DFT results

symmetric Σ17 (530)[001] tilt boundary in bcc Mo with Mn atoms at the interface, replacing Mo, 3.46 solute atoms per nm² by r²SCAN => shortest Mn-Mo distance 2.41 Å, Bader charge of the Mn solute -0.03 e, expansion normal to the boundary, relative to the clean one -0.12 Å